Simulation summary

With ωB97M-V/C-PCM//B3LYP-D4, we obtain for the aqueous cleavage of the Si-N bond of Si(NH2)2(OH)-N(SiH3)2 (a cluster model of silicon nitride) by OH⁻ with N(CH3)4⁺ (3 further explicit waters, etchant at 1 mol/L, its parts already together, associative path) (remark: this method missed its lab check; ωB97M-V's Si-N barriers are far below those from measured etch rates) a Gibbs energy barrier at 25 °C (largest rise from the reactants or any minimum reached first) of 58.8 kJ/mol and a log10 of the Eyring rate per bond in s⁻¹ (25 °C, 1 mol/L of preassociated etchant) of 2.5.
Calculations on the reaction CHOH* → HCO* + H* on Al/Cu-terminated η2-CuAl(001) (axes b < c < a) with RPBE//rev-vdW-DF2 yield an activation barrier from the adsorbed reactant of 0.67 eV.
With DFT (LDA), we obtain for layered hexagonal (held flat) AlN with In on 12.5% of the cation sites and Y on 12.5% of the cation sites (stress-free, one quasi-random Al36In6Y6N48 cell) (remark: not checked against measurements) an energy relative to the wurtzite phase of 217.6 meV per formula unit.
With r²SCAN+rVV10, we obtain for a C atom (in C3CoO3; bonded to O and Co, and to Si and Ti of the surface) of reacted Co(CO)3(NO) (split into C3CoO3 (on Si and Ti), N (on Si and Ti) and O (on Si and Ti)) on bare C54-TiSi2(001) (coverage 0.64 per nm²) (remark: the thin slab distorts; the surface is metastable, as it has a lower form; other products may be lower) a bond length C-O of 1.23 Å, a bond length C-Co of 1.90 Å, a bond length C-Si (to the surface) of 1.97 Å, a bond length C-Ti (to the surface) of 2.26 Å and a height above the adsorbate-free surface's top heavy atom of 1.6 Å.
Calculations on the cleavage of adsorbed SiHCl3 to adsorbed SiCl3 plus adsorbed H on Ru/Si-terminated CsCl-type RuSi(110) precovered to 6.2 CO per nm² (cell cross-section 0.97 nm^2) with RPBE//rev-vdW-DF2 (remark: DFT didn't follow the whole path; the reactant is unbound in this method, so this means little) yield an activation barrier from the adsorbed reactant of 0.81 eV.
With harmonic transition-state theory on RPBE//rev-vdW-DF2, we obtain for Hf(NH3)Cl3* → Hf(NH2)Cl3* + H* on Hf/N-terminated HfN(100) (remark: the barrier may be too low, as DFT didn't follow the whole path) a log10 of the forward rate constant in s⁻¹ (200 °C) of 10.4, a log10 of the forward rate constant in s⁻¹ (300 °C) of 10.7, a log10 of the forward rate constant in s⁻¹ (400 °C) of 10.9 and a log10 of the backward rate constant in s⁻¹ (300 °C, per site at unit coverages) of -2.7.
Calculations on a shorted FeCAP made of (001)-oriented Pca21 ZrO2 and Mo(110) electrodes (ferroelectric thickness 10 cation layers, mismatch strain applied to the bcc Mo metal, abrupt junctions, one domain, P referred to centrosymmetric cubic fluorite) with LDA on r²SCAN+rVV10 geometries (remark: not checked against measurements) yield an out-of-plane electric field in the film (negative if it opposes the polarization) of -0.1 MV/cm.
With r²SCAN+rVV10, we obtain for the reaction Al* + 3 F* + 2 CH3SH(g) → Al vacancy + AlF(SCH3)2(g) + 2 HF(g) at a top Al atom (originally bonded to 3 F and 3 O) on fluorinated α-Al2O3(0001) with 10.2 F/nm² (surface: rebuilt, cell area: 1.37 nm²) (remark: this method missed its lab check on which materials etch; the surface has many rebuilt forms, and lower ones may exist) an overall reaction energy per atom removed of 6.29 eV.
With HSE06 + transition-state theory with r²SCAN prefactors, we obtain for V_O in amorphous In-Ga-Zn-O (In:Ga:Zn = 3:1:2 at. ratio) (168-atom supercell, sample 6) (remark: a learned potential made the glass; not checked against measurements; corrected for the glass's own relaxation; a lower path may be missing) a log10 of the defect's diffusivity in cm²/s (charge +2, at 100 °C) of -20.9.
With HISS, we obtain for a regular Si-Ge bond near the interface of SiO2 on Ge(001) (0.2 Å into the amorphous SiO2 from interface 2, total charge 0, reaction: Si-Ge + H2O → Si-OH + H-Ge) (remark: one path at one site in one model; the bonds that change differ from those named; not checked against measurements) an energy of the initial state relative to the neutral site alone and H2O in the gas of -0.05 eV, an energy of the transition state relative to the neutral site alone and H2O in the gas of 1.07 eV and an energy of the final state relative to the neutral site alone and H2O in the gas of -0.07 eV.
With RPBE ΔSCF on r²SCAN+rVV10 geometries, we obtain for a Cl atom (in Cl2OW; bonded to W) of reacted WOCl4 (split into Cl2OW (on Rh) and 2 × Cl (on Rh)) on bare Rh(111) (coverage 1.01 per nm²) (remark: its lab check passed, but had no case like this; other products may be lower) a core-level Cl 2p3/2 binding energy (from the Fermi level, calibrated to one measured line) of 198.72 eV.
Calculations on the band of the skeletal bend at CH bonded to two C and Co (mixed with the Co-C stretch of CH bonded to two C and Co; the lower in wavenumber of 2 such; one mode per cell) at the reacting site after the step aniline → NHPh* + H* (aniline dissociates at a bond to H) on Co(0001) with no preadsorbed species (supercell cross-section 0.8 nm²) with rev-vdW-DF2 (remark: not checked against measurements; the product may have lower forms) yield an infrared intensity (per cell, field normal to the surface) of 0.2 km/mol.
With PW6B95-D3(BJ)//ωB97X-D3(BJ), we obtain for the bimolecular gas-phase exchange MoO2Cl2 + SiF4 → MoO2ClF + SiClF3 (remark: not checked against measurements) an activation enthalpy at 298 K (from separated reactants, singlet path) of 99.4 kJ/mol.
With DFT-r2SCAN, we obtain for ordered B-for-N substitution (1 per 8 N sites) in titanium nitride in Fm-3m, No. 225 (neutral Ti8N7B cell of symmetry Fm-3m) (remark: good to about 1 Å³) a volume change per B atom (from the pure host) of 3.2 Å³.
With PBEsol ΔSCF on r²SCAN+rVV10 geometries, we obtain for a Si atom (bonded to 2 N and 2 C) of intact adsorbed SiMe2(NMe2)2 on pristine monoclinic HfO2(001) (coverage = 0.95/nm2) (remark: not checked against measurements; the surface is metastable, as it has a lower form; a bond of the surface opens) a core-level Si 2p3/2 binding-energy shift (relative to Si bonded to 2 N and 2 C in gaseous SiMe2(NMe2)2) of 0.80 eV.
With DFT-PBEsol, we obtain for layered hexagonal Al0.75Sc0.25N alloyed with Mg and Hf (2.08% and 2.08% of the cation sublattice, respectively), flat layers imposed (relaxed lattice parameters and positions (zero stress), one Al34Sc12HfMgN48 SQS, no configurational averaging) (remark: not checked against measurements) a lattice constant a of 3.414 Å and a lattice constant c of 4.264 Å.